DFT results

Compound, Space group, Functional, Shear modulus [GPa], Young's modulus (Y) [GPa]
SrSc2Sn2Se, Pmmn, r2SCAN+rVV10, 33, 85
K2La2Zr3O10, P21/c, r2SCAN, 49, 128
Sc3HfN4, "Pm-3m, #221", r2SCAN, 184, 437
YNi4Zn2, "I4/mmm, #139", r2SCAN, 46, 124